Computed values

With transition-state theory on r2SCAN+rVV10 (no better than guessing on published processes), we obtain for the initial uptake of HfCl4 after the inhibitor acetic acid (100 Pa; a full layer wherever it stays) on bare Co(0001) versus amorphous SiO2 with 4.1 OH per nm² (precursor at 10 Pa) (remark: this method missed its lab check on sticking probabilities; first steps on ideal surfaces, not a film's selectivity; one patch of a glass that a learned potential made; the limits are for a further step that takes 1 s or no time; the slab has a lower form; this approach missed its lab check on selectivity; uptake on SiO2 may be too low) a lower bound on the base-10 logarithm of the uptake rate on Co(0001) relative to SiO2 at 150 °C of -3.2 and an upper bound on log10 of the uptake-rate ratio, Co(0001) to SiO2, at 150 °C of -0.7.